{"compound": "amorphous In-Ga-Zn-O (In:Ga:Zn = 2:1:2)", "system": "Zn atom (neighbours O at 1.92, 1.96, 2.04 and 2.04 Å; nearest metal Ga at 2.89 Å; 2.39 Å from the defect) at an O vacancy (charge +2; the missing O was bonded to 2 In, 1 Ga and 1 Zn; nearest metals Ga at 2.1 Å, Zn at 2.4 Å, In at 2.4 Å, In at 2.7 Å and Ga at 3.0 Å)", "method": "r2SCAN ΔSCF", "remark": "not checked against measurements; a learned potential made the glass; includes a lasting rearrangement of the glass; without the cell's charged background, about 0.2 eV higher per unit of positive charge", "EB(Zn 2p) − ⟨EB(Zn 2p, defect-free film)⟩ [eV]": 0.34}
{"compound": "RuAl", "space_group": "Pm3̄m, No. 221", "system": "Sc diffusion via vacancies, on Al's site, paired with a vacancy of Al", "method": "r2SCAN", "remark": "a structure wasn't relaxed in its final electronic state; in the lowest pair an atom of Ru has filled the Al vacancy and left its own site empty", "Bader charge of Sc in the lowest-energy configuration [e]": 1.50, "μ(Sc) in the lowest-energy state [Bohr magnetons]": 0.01, "ground-state relaxation volume [Å³]": 5.0, "minimum Sc-Ru distance in the ground state [angstrom]": 2.62, "minimum Sc-Al distance in the ground state [angstrom]": 2.96}
{"compound": "HfC", "space_group": "Fm3̄m, No. 225", "system": "Cd_Hf", "method": "RPBE on r2SCAN geometries", "remark": "not checked against measurements", "dissolution energy of Cd with elemental bulk Cd and Hf as reference states [eV]": 7.02}
{"compound": "monoclinic ZrO₂", "space_group": "P2₁/c, No. 14", "system": "La_Zr–V_O pair, charge -2, spin 1/2, on the O site with 3 Zr at a mean 2.09 Å, about C1 symmetry, nucleus: Zr with 7 O at 2.11 to 2.26 Å, 3.27 Å from the atom with the most spin", "method": "r2SCAN on HSE06 geometries", "spin density integrated over the atom's Voronoi cell [electrons]": 0.142}